Crystal, Symmetry, System, Theory, Result, experiment
KCl, -, -, Boltzmann equation in r2SCAN+rVV10, "r²SCAN+rVV10 κ_l,avg at T = 300 K 6.90 W/m-K; κ_lat along the lowest-conductivity axis (T = 300 K, BTE, r²SCAN) 6.90 W/m-K; off-diagonal fraction κ_OD/κ_L at 300 K (BTE, r2SCAN) 2 %; r2SCAN BTE mode-averaged phonon linewidth normalized by frequency at 300 K 2.9 %; highest-to-lowest directional ratio of lattice thermal conductivity κ_l at 300 K obtained by solving the BTE with r2SCAN force constants 1.00", thermal conductivity = 6.5 W/(m K)
BaBr2, No. 38, temperature: 300, Boltzmann equation in r2SCAN+rVV10, "r²SCAN+rVV10 κ_l,avg at T = 300 K 0.50 W/m-K; κ_lat along the lowest-conductivity axis (T = 300 K, BTE, r²SCAN) 0.46 W/m-K; highest-to-lowest directional ratio of lattice thermal conductivity κ_l at 300 K obtained by solving the BTE with r2SCAN force constants 1.15; r2SCAN BTE mode-averaged phonon linewidth normalized by frequency at 300 K 5.3 %; off-diagonal fraction κ_OD/κ_L at 300 K (BTE, r2SCAN) 45 %", -
MgSnN2, Pna21, temperature: 300, Boltzmann equation in r2SCAN+rVV10, "r²SCAN+rVV10 κ_l,avg at T = 300 K 44.7 W/m-K; κ_lat along the lowest-conductivity axis (T = 300 K, BTE, r²SCAN) 41.68 W/m-K; highest-to-lowest directional ratio of lattice thermal conductivity κ_l at 300 K obtained by solving the BTE with r2SCAN force constants 1.18; r2SCAN BTE mode-averaged phonon linewidth normalized by frequency at 300 K 0.4 %; off-diagonal fraction κ_OD/κ_L at 300 K (BTE, r2SCAN) 0.0 %", -